DFT results

We ran WC on Zn₂LaBiO₆ (space group R3̄, rhombohedral) (remark: doubtful: it includes the strain energy of another functional's geometry) and found that its ΔHf is -1.75 eV/atom.
When Mg2CuF8 (space group C2/m) is calculated with DFT-PBEsol, the ΔHf is -2.28 eV/atom.
When Cu2Au2In3Sn (space group Pmm2) is calculated with DFT (LDA) (remark: doubtful: it includes the strain energy of another functional's geometry), the ΔHf is -0.05 eV/atom.
We ran SevenNet-l3i5 (machine-learned potential) on LiMnAu2 (space group Fm-3m) and found that its ΔHf is -0.36 eV/atom.
We ran MACE-MPA-0 (machine-learned potential) on Pb₅TaSb₃O₁₅ (space group P3m1, trigonal) and found that its ΔHf is -1.65 eV/atom.
We ran MACE-MPA-0 (machine-learned potential) on Fe₂AlSi (space group P4/mmm, tetragonal) and found that its ΔHf is -0.45 eV/atom.
We ran AM05 on TiAuNiGa (space group F-43m) and found that its ΔHf is -0.39 eV/atom.
We ran BEEF-vdW on Au₂SnS₂Se (space group Cmc2₁, orthorhombic) (remark: doubtful: it relaxed to a cell whose proportions differ from the given one's by over 8%) and found that its ΔHf is -0.23 eV/atom.
When Ag2MnGaSe4 (space group Aem2) is calculated with DFT-r2SCAN (remark: doubtful: it includes the strain energy of another functional's geometry), the ΔHf is -0.49 eV/atom.
When NiAlSn (space group F4̄3m, cubic) is calculated with rSCAN (remark: doubtful: it includes the strain energy of another functional's geometry), the ΔHf is -0.35 eV/atom.
We ran PBE+U on LiGdSn (space group P6₃mc, hexagonal) and found that its ΔHf is -0.65 eV/atom.
When SrCaTi₄O₁₀ (space group P1, triclinic) is calculated with DFT-r2SCAN, the ΔHf is -3.41 eV/atom.
We ran DFT-r2SCAN on LaMnTiPb₂ (space group I4̄m2, tetragonal) (remark: not the ground state; doubtful) and found that its ΔHf is -0.30 eV/atom.
When LaAg₄Al₃ (space group R3̄m, rhombohedral) is calculated with DFT-HSE06 (remark: doubtful: it includes the strain energy of another functional's geometry), the ΔHf is -0.21 eV/atom.
When YCo₂Al₂ (space group I4/mmm, tetragonal) is calculated with mBEEF, the ΔHf is -0.41 eV/atom.
When AuSn2Bi (space group P4/mmm) is calculated with TM, the ΔHf is -0.09 eV/atom.